Simulation summary

With r²SCAN, we obtain for Rb7NaSi8 [Pa-3] an electron DOS effective mass of 5.7 m_0, a 300 K effective density of conduction-band states NC of 3.4e+20 cm⁻³, a spacing of the two lowest CBs of 0.00 eV, a hole effective mass mp* of 16 m_0, a m*_DOS,h of 15 m_0 and an effective DOS Nv (T = 300 K) of 1.4e+21 cm⁻³.
With r²SCAN, we obtain for Hf₃Mo₂Au [No. 123] an incompressibility of 162 GPa.
With r²SCAN, we obtain for Ti4Co5Al [P4/mmm] a DOS at EF of 0.48 per eV per atom.
Calculations on La₅Y₃O₁₂ [No. 24] with r²SCAN yield an electron effective mass m* of 0.69 m_0.
Calculations on CaAu₂F₈ [No. 124] with r²SCAN yield an average volume per atom of 16.1 Å³ per atom.
Calculations on Hf₆GaSb₂ [No. 189] with r²SCAN yield a minimum Hf–Ga interatomic distance of 2.67 Å and a minimum Hf–Sb interatomic distance of 2.90 Å.
With r²SCAN, we obtain for TaW₃Mo₈ [No. 71] a total DOS at the Fermi energy calculated with SOC of 0.47 per eV per atom.
Calculations on B2 MgRh with r²SCAN yield an E_form of -0.47 eV/atom.